Simulation summary

At the r2SCAN level, Y$_\text{Nb}$ in niobium trialuminide [I4/mmm] shows a partial charge on yttrium from Bader analysis of 1.02 e, an atomic magnetic moment of yttrium of 0 Bohr magnetons, a defect relaxation volume of 13.4 Å3 and a d$_{min}$(Y-Al) of 2.78 Å.
At the r2SCAN level, Y on Ti's site in amorphous TiB2 (mean over sites) (remark: a learned potential made the glass) shows a Bader partial charge of yttrium of 1.52 e, a Bader volume of Y of 12.8 Å3, an on-site magnetic moment of Y of 0 Bohr magnetons and a distance between Y and the closest atom of 2.42 Å.
At the r2SCAN level, an Al$_\text{Y}$-O$_\text{i}$ pair in C-type yttrium(III) oxide (q = 0, 6-fold coordinated Y site, host Y–O bond lengths 2.25–2.33 Å) shows a Q_Y (Bader, single atom at r = 4.0 Å from the defect centre) of 2.19 e, a Q_O (Bader, single atom at r = 5.1 Å from the defect centre) of -1.46 e and a Q_O (Bader, single atom at r = 5.5 Å from the defect centre) of -1.47 e.
At the r2SCAN level, an Y$_\text{La}$-H$_\text{i}$ pair in hexagonal lanthanum(III) oxide (charge -1, atom: Y with 7 O at 2.20 to 2.85 Å, part of the defect) shows a ground-state Bader charge of Y of 2.18 e.